Simulation summary

- Ru1 Si1 Ti1 in #62, uniaxial [010] strain of +2%: DFT (PBEsol) E(ε) − E(0) 1.982 meV per atom, σ (uniaxial, tension positive) 2.309 GPa